When chalcopyrite AgAlSe2 in I-42d is calculated with the study of doping limits (r²SCAN+rVV10, against HSE06's band edges), the n-type doping limit below the conduction band minimum is 0.92 eV and the p-type pinning energy relative to the VBM is -0.12 eV.

We ran the study of doping limits (r²SCAN, against HSE06's band edges) on Hf₂TiO₆ in P4₂/mnm and found that its n-type doping limit below the conduction band minimum is 0.10 eV and its p-type pinning energy relative to the VBM is 1.26 eV.